a-In–Ga–Zn–O with cation ratio In:Ga:Zn = 3:1:2, Ga atom (bonded to 4 O; 3.91 Å from the defect) at an O vacancy holding one H (charge +1; as H on metal; the missing O was bonded to 3 In; nearest metals In at 2.0 Å, In at 2.0 Å, In at 2.2 Å, Ga at 3.5 Å and Zn at 3.7 Å) / HSE06 on r²SCAN geometries (remark: such values missed their lab check; a learned potential made the glass) / quadrupole coupling C_Q of ⁷¹Ga -17.6 MHz